Simulation summary

Formula  Symmetry  Case  Theory  Remark  Surface energy σ [J m-2]
In₅PtY₃ (101̄0) surface  #189  t_film = 12.8 Å  r²SCAN  -  1.0
PtNi3  R-3m  (11-20) surface, 5.2 Å film  LDA  doubtful: it includes the strain energy of another functional's geometry  3.0
HgSb₂ (110) surface  #141  t_film = 6.2 Å  PET-OMat-S (machine-learned potential)  -  0.4
ferberite (FeO₄W)  -  (001) slab, t_film = 9.8 Å  PET-OMat-S (machine-learned potential)  -  1.0